DFT results

thermal ALD of Ru on Ru(0001) from Ru(EtCp)(dmpd), then CH3OH, doses: 10 Pa for 2 s then 100 Pa for 10 s, with 5 s purges, dmpd: 2,4-dimethylpentadienyl; a mean-field microkinetic model on r²SCAN+rVV10//rev-vdW-DF2 (worse than guessing on published processes) (remark: this model missed its lab check; the model has no sink for the precursor's carbon, so any that stays limits growth; no growth of Ru, with solid C favoured; that may be false, as this functional puts deposition too far uphill); net growth per cycle of ruthenium at a deposition temperature of 100 °C 0.00 atoms/nm²; net growth per cycle of ruthenium at a deposition temperature of 200 °C 0.00 atoms/nm²; net growth per cycle of ruthenium at a deposition temperature of 300 °C 0.00 atoms/nm²; net growth per cycle of ruthenium at a deposition temperature of 400 °C 0.00 atoms/nm²